When the reaction H* + H* → H2(g) (recombinative desorption) at the two atoms of one dimer (Ge-H and Ge-H) on otherwise clean Si0.5Ge0.5(001)-(2×1) strained to the Si lattice constant (−2.0%) (2.36 nm² supercell) is calculated with transition-state theory on r2SCAN+rVV10 (remark: this method missed its lab check on barriers; a higher saddle may lie on the way; one random arrangement of the alloy; other bonds change too; the surface rearranged as it relaxed), the log10[k(400 °C)/s⁻¹] is -0.7, the log10[k(600 °C)/s⁻¹] is 2.6, the log10[k(800 °C)/s⁻¹] is 4.7 and the log10[k(1000 °C)/s⁻¹] is 6.1.